{"compound": "the gas-phase dissociation GaCl2(NMe3)⁺ → GaCl2⁺ + NMe3", "method": "ωB97M-V//ωB97X-D3(BJ)", "remark": "not checked against measurements", "energy change on dissociation at 0 K [eV]": 3.03}
{"compound": "a-GeO2", "system": "reaction Ge-O + HF → Ge-F + H-O of one molecule with one Ge-O bond, at one 1.77 Å bond picked for a low product, with the attacked Ge bonded to 4 O, and the leaving O to 2 Ge at an angle of 114° to the bond, before the molecule comes", "method": "r2SCAN+rVV10", "remark": "a learned potential made the glass", "partial charge of the attacked germanium from Bader analysis [e]": 2.50, "leaving O Bader charge [e]": -1.21}
{"compound": "gaseous Ru(O2CH)2", "system": "name: bis(formato)ruthenium", "method": "CCSD(T)//ωB97X-D3(BJ)", "remark": "not checked against measurements", "VIE [eV]": 8.76, "adiabatic ionization potential [eV]": 8.57, "vertical electron affinity (VEA) [eV]": 1.39}
{"compound": "CoSi2 (cobalt disilicide)", "space_group": "Fm-3m, cubic", "system": "fluorite-type structure, under a constant hydrostatic pressure of 8 GPa, in shear on (001) along [110], other stresses relaxed, stress and strain counted from the hydrostatic state", "method": "r2SCAN", "remark": "not checked against measurements; approximate; only a few wavevectors were tested", "σ_true at first loss of stability (by phonon softening) [GPa]": 10.2, "engineering shear strain at the onset of instability [%]": 10.5}
{"compound": "bare Mo(110)", "system": "reaction MoO2Cl2 → MoOCl2* + O* at a full inhibitor layer of butanal (bound by butanal → C4H7O* + ½ H2; 5.9 per nm²), 1.54 nm² cell, gas at 10 Pa", "method": "transition-state theory on optB88-vdW//r2SCAN+rVV10", "remark": "not checked against measurements; from a constrained structure, not a true saddle; the adsorbed precursor is ionized, so this holds only at about one per cell; the rate leaves out the wait in a deeper state, so may be far too fast; the top may be a constrained point on the way into the layer; with estimated vibrations", "log10 of the forward rate constant from the adsorbed state (s⁻¹) at 400 °C": 1.7}
{"compound": "ordered Hf0.5Zr0.5O2", "space_group": "Pc, monoclinic", "system": "C replacing O adjacent to an O vacancy defect, polar orthorhombic phase, Hf and Zr in alternate (001) planes, charge -1, spin 1/2, on the O site with 1 Hf and 2 Zr at a mean 2.11 Å and the O site with 2 Hf and 2 Zr at a mean 2.19 Å, about C1 symmetry, nucleus: Hf with 5 O at 2.08 to 2.21 Å and 1 C at 2.12 Å, 3.93 Å from the atom with the most spin", "method": "HSE06", "remark": "this charge is never the stable one; the isotropic part lacks core polarization", "isotropic hyperfine coupling constant of ¹⁷⁷Hf [MHz]": 23.6, "dipolar ¹⁷⁷Hf hyperfine coupling constant T (A∥ = a_iso + 2T) [MHz]": 5.59}
{"compound": "[CeF(OH)(H2O)6]²⁺(aq)", "system": "square antiprismatic, singlet", "method": "B3LYP-D4/C-PCM with 12 explicit outer waters", "average first-shell Ce–F distance [Å]": 2.115, "mean cerium–oxygen distance for coordinated OH⁻ [Å]": 2.098, "⟨r(Ce–OH2)⟩ [Å]": 2.542, "H-bond count with outer waters (solute as donor)": 12, "total number of HBs accepted from the outer solvating waters": 2}
{"compound": "GaN with SiO2 films on its polar faces", "system": "O atom (bonded to 1 Si at 1.60 Å and 1 Ga at 1.79 Å with an angle of 108°; 2.8 Å into the amorphous SiO2 from the interface at the N face (000-1) of GaN) in a stack", "method": "HSE06", "remark": "one small model of the interface", "ground-state intrinsic atomic orbital charge q_IAO of O [e]": -0.87}
{"compound": "peroxide center from intrinsic hole trapping (q = +2) in amorphous indium-gallium-zinc oxide with a metal atom ratio of 3:1:1", "system": "on atoms within a few Å of an O site at the top of the valence band, originally bonded to Zn at 1.87 Å, Ga at 1.92 Å, In at 2.03 Å, Fermi level at the conduction band minimum, against the perfect film", "method": "HISS", "remark": "a learned potential made the glass; not checked against measurements, and a related check on crystals missed; one site in one model", "formation energy at charge +2 [eV]": 3.03}
{"compound": "the gas-phase dissociative electron attachment e⁻ + CuF → Cu⁻ + F", "method": "PBE0-D3(BJ)//ωB97X-D3(BJ)", "remark": "not checked against measurements", "thermochemical threshold at 0 K [eV]": 2.85}
{"compound": "alpha-quartz silica", "system": "B replacing Si adjacent to C replacing Si, minimum-energy configuration at every charge state", "method": "DD-r2SCAN", "remark": "not checked against measurements", "defect relaxation volume for q = 0 [Å3]": -9.7}
{"compound": "SiBr2I on tetragonal MoSi2(112) with Si termination", "method": "rev-vdW-DF2", "remark": "this method missed its lab check", "formation energy referenced to gas-phase HBr, SiH4, HI and H2 [eV]": -3.58}
{"compound": "third transition state for Si–N bond breaking in aqueous silicon nitride etching by H2O with the aid of H3PO4 (cluster model Si(NH2)3-N(SiH3)2)", "system": "3 further explicit waters, etchant at 1 mol/L, associative path; at this point: H transfer", "method": "B3LYP-D4/C-PCM", "distance between the central Si and the leaving N [Å]": 1.745, "absolute value of the imaginary frequency [cm-1]": 954}
{"compound": "In-O cleavage by aqueous acetic acid in an In(OH)2(H2O)-OIn(OH)2(H2O) cluster representing In2O3", "system": "1 M etchant, 3 extra explicit solvent waters, competing path to the lowest found, bond from metal to incoming group forms first", "method": "LC-ωPBE-D3(BJ)/SMD//B3LYP-D4", "remark": "this method missed its lab check; the metal has fewer neighbors than in many solids, so may react far more easily than its film; the metal may hold too few waters; ωB97M-V's barriers on metals are below measured ones; forms with a further bridge, which can be much lower, were left out", "Gibbs free energy barrier at 25 °C (largest rise from the reactants or any preceding minimum) [kJ/mol]": 46.9}
{"compound": "free-standing (001) slab of polar orthorhombic (Pca21) ZrO2 with 6 cation layers", "system": "polar axis [001], 2 × (O → NH) per side per 27 Å², surfaces named by the polarization before relaxation", "method": "r2SCAN+rVV10", "remark": "not checked against measurements; the film left that phase as it relaxed, and what it became depends on the search; rough, as the bare film leaves this phase", "ΔE per O → NH substitution vs. the bare slab (NH3 in, H2O out, negative if favorable) [eV]": 1.026}
{"compound": "amorphous In-Ga-Zn oxide (In:Ga:Zn = 1:3:6)", "system": "Zn atom (neighbours O at 1.95, 1.96 and 2.20 Å; nearest metal Zn at 2.72 Å; 1.81 Å from the defect) with the most spin in its sphere at an O vacancy (charge +1; the missing O was bonded to 1 Ga and 3 Zn; nearest metals Zn at 1.8 Å, Zn at 2.1 Å, Zn at 2.3 Å, Ga at 2.7 Å and Zn at 2.9 Å)", "method": "HSE06 on r2SCAN geometries", "remark": "not checked against measurements; a learned potential made the glass; the isotropic part lacks core polarization; this form is never the stable one in HSE06", "a_iso(⁶⁷Zn) [MHz]": 373, "principal ⁶⁷Zn hyperfine coupling constant of smallest magnitude [MHz]": 361, "intermediate-magnitude principal component of the zinc-67 hyperfine interaction [MHz]": 364, "⁶⁷Zn hyperfine coupling Azz (largest-magnitude principal value) [MHz]": 396}
{"compound": "gaseous InBr3(thf)⁻", "system": "doublet, anion of: tribromo(tetrahydrofuran)indium", "method": "ωB97X-D3(BJ)", "largest bromine–indium–oxygen bond angle [degrees]": 83}
{"compound": "fluorinated monoclinic HfO2(-111) surface at a F coverage of 18.3 nm⁻²", "system": "reaction Hf* + 4 F* + CH3OH(g) → Hf vacancy + HfF3(OCH3)(g) + HF(g) at a top Hf atom (originally bonded to already come out onto the surface, 6.3 Å from its site, and has 6 F), on a reconstructed surface, cell area 1.31 nm²", "method": "ωB97M-V//r2SCAN+rVV10", "remark": "r2SCAN+rVV10 missed its lab check on which materials etch; the surface has many rebuilt forms, and lower ones may exist; the surface is metastable, as it has a lower form", "overall reaction energy per atom removed [eV]": 3.28}
{"compound": "NiAl(110) with 6.5 Cl per nm² on its terrace", "system": "etch step *AlCl + *Cl → AlCl2(g) (the Al is an adatom, and takes Cl from the terrace), 0.92 nm² cell", "method": "rev-vdW-DF2//r2SCAN+rVV10", "remark": "not checked against measurements; the open-shell product is less sure", "ΔE_rxn (to separated products) [eV]": 2.68, "desorption energy (E_des) of the gas-phase product [eV]": 2.87, "E_des of the product from its lowest-energy adsorbed state found [eV]": 3.16}
{"compound": "InP (indium phosphide)", "space_group": "F-43m, cubic", "system": "(111)[11-2] shear at a constant hydrostatic pressure of 8 GPa, other stress components relaxed, stress and strain relative to the hydrostatic state", "method": "r2SCAN", "ρv² of the slowest elastic wave under 24.5% shear strain [GPa]": 5.2}
{"compound": "gas-phase DEA reaction SeO2Br + e⁻ → SeOBr + O⁻", "method": "B2GP-PLYP-D3(BJ)//ωB97X-D3(BJ)", "remark": "not checked against measurements", "thermochemical threshold at 0 K [eV]": 1.07}
{"compound": "amorphous oxide with a metal composition of In:Ga:Zn = 1:1:4", "system": "O atom (bonded to 4 Zn; 3.03 Å from the defect) at an O vacancy (charge 0; the missing O was bonded to 1 Ga and 3 Zn; nearest metals Zn at 1.5 Å, Ga at 1.6 Å, Zn at 2.2 Å, Zn at 2.6 Å and Zn at 2.8 Å)", "method": "HSE06 on r2SCAN geometries", "remark": "such values missed their lab check; a learned potential made the glass; includes a lasting rearrangement of the glass; the sign means little, as η is near 1", "¹⁷O NMR quadrupolar coupling parameter C_Q [MHz]": -2.58}
{"compound": "reaction 1/2 [RhCl(PF3)2]2(g) + 1/6 SiH4(g) → Rh(s) + 2 PF3(g) + 1/6 SiCl2(g) + 2/3 HCl(g)", "method": "rev-vdW-DF2", "remark": "this method missed its lab check, putting depositions too far uphill", "electronic reaction energy ΔEr [eV]": 1.02, "Gibbs free energy of reaction at 200 °C and 1 bar partial pressure of each gas [eV]": -0.77, "Gibbs free energy of reaction at 300 °C and 1 bar partial pressure of each gas [eV]": -1.11, "Gibbs free energy of reaction at 400 °C and 1 bar partial pressure of each gas [eV]": -1.44}
{"compound": "amorphous Ga2O3", "system": "O atom (bonded to 3 Ga; 3.26 Å from the defect) at interstitial H (charge -1; as a hydroxyl; nearest metals Ga at 2.6 Å, Ga at 2.6 Å, Ga at 2.8 Å, Ga at 2.9 Å and Ga at 3.1 Å)", "method": "r2SCAN", "remark": "not checked against measurements; a learned potential made the glass; metals trap two of the electrons, and in HSE06 such forms are almost never as stable as charge +1; includes a lasting rearrangement of the glass; without the cell's charged background, about 0.2 eV higher per unit of positive charge; with the core hole its sign may differ", "initial-state chemical shift of the O 1s binding energy from its mean in the defect-free film [eV]": 0.41, "defect-induced initial-state shift in the O 1s binding energy of the same atom [eV]": 0.32}